First-principles data

## amorphous phase of In-Ga-Zn-O with 1:1:2 cation stoichiometry, O atom (bonded to 2 In and 2 Zn; 2.70 Å from the defect) at an O vacancy holding one H (charge +1; as H on metal; the missing O was bonded to 3 In and 1 Zn; nearest metals Zn at 1.9 Å, In at 2.2 Å, In at 2.3 Å, In at 2.7 Å and Zn at 3.6 Å)
r2SCAN results
remark: such values missed their lab check; a learned potential made the glass; includes a lasting rearrangement of the glass
¹⁷O quadrupolar coupling constant C_Q: 1.87 MHz
quadrupolar asymmetry parameter ηQ: 0.54

## AlCl3 adsorbed on 4H-SiC(000-1), with one H on each top C atom, coverage 1.02 per nm², intact
RPA+rSE@PBEsol//r²SCAN+rVV10 results
remark: not checked against measurements; counts from the monomer, though the vapour can be largely dimers
adsorption energy (negative if bound): -0.45 eV

## Ti–N bond cleavage in Ti(OH)3-NHTi(OH)3 (a cluster model of an oxidized titanium nitride surface) by H2PO4⁻ in aqueous solution, with 3 extra explicit water molecules and 1 M etchant, route where the new group first attaches to the metal
PBE0-D3(BJ)/SMD//B3LYP-D4 results
remark: this method missed its lab check; the metal has fewer neighbors than in many solids, so may react far more easily than its film; the metal may hold too few waters; ωB97M-V's barriers on metals are below measured ones; forms with a further bridge, which can be much lower, were left out
activation free energy at 25 °C (largest rise from the reactants or any earlier minimum): 23.8 kJ mol⁻¹
base-10 logarithm of the per-bond Eyring rate in s⁻¹ at 25 °C and an etchant concentration of 1 mol L⁻¹: 8.6

## reaction Ir(MeCp)(cod)* → Ir(cod)* + (MeCp)* on Ir(211), cod: 1,5-cyclooctadiene
harmonic transition-state theory on r²SCAN+rVV10//rev-vdW-DF2 results
remark: the same calculation in rev-vdW-DF2 missed its lab check on barriers
log₁₀ of the forward rate constant kf (s⁻¹) at 200 °C: 10.5
log₁₀ of the forward rate constant kf (s⁻¹) at 300 °C: 10.9
log₁₀ of the forward rate constant kf (s⁻¹) at 400 °C: 11.2
log10 of the reverse rate constant in s⁻¹ at 300 °C, per site at unit coverages: -4.6
log10 γ at 300 °C, γ = reaction probability per gas-surface collision: 0.0